First-principles data

## monoclinic HfO2(001) after amination to coverages of 3.8 nm⁻² bridging NH2 and 3.8 nm⁻² bridging OH, reaction C4H9S* + H* → BuSH at a full inhibitor layer of butanethiol (bound by BuSH + NH2* → C4H9S* + NH3; 3.8 per nm²), A = 1.06 nm² per cell
rev-vdW-DF2//r2SCAN+rVV10 results
remark: r2SCAN+rVV10 missed its lab check on layers' densities and losses; the slab has a lower form
reaction energy (to the adsorbed products): 0.45 eV
reaction energy (to the separated products): 1.53 eV
desorption energy of the gaseous product: 1.09 eV

## methylated amorphous SiO2 (a model of SiOCH), with 2.8 Si-CH3 and 1.4 OH per nm², reaction O-H* + Ni(dmap)2 → O-Ni(dmap)* + Hdmap (Ni(dmap)2 = bis(1-dimethylamino-2-propoxo)nickel) at a full inhibitor layer of (dimethylamino)trimethylsilane (bound by SiMe3(NMe2) + H* → SiC3H9* + C2H7N; 0.7 per nm²), 1.45 nm² cell
rev-vdW-DF2//r2SCAN+rVV10 results
remark: not checked against measurements; an unconfirmed saddle; one patch of a glass that a learned potential made; the slab may have a lower form
transition-state energy (relative to the separated reactants): 0.47 eV
activation barrier (from the adsorbed state): 1.26 eV
shift of the transition-state energy by the inhibitor (inhibited less uninhibited surface, each at its best site): 0.81 eV

## bare TiN(100), inhibitor layer of benzoic acid (bound by PhCOOH → C7H5O2* + ½ H2), 1.78 nm² cell, 0.6 molecules per nm²
r2SCAN+rVV10 results
remark: its electronic state is in doubt
fraction of the surface covered by the molecules' van der Waals spheres: 0.24
diameter of the widest opening: 10.5 Å
mean height of the molecules' top atoms above the surface: 3.5 Å

## bare Ru(0001) slab, bis(cyclopentadienyl)cobalt adsorbed on a full inhibitor layer of acetic acid (bound by AcOH → C2H3O2* + ½ H2; 7.6 per nm²), at a gas pressure of 10 Pa, in a 1.57 nm² simulation cell
transition-state theory on optB88-vdW//r2SCAN+rVV10 results
remark: not checked against measurements; with estimated vibrations
log10 of the equilibrium fractional coverage by the intact molecule, ignoring reactions (250 °C): -9.0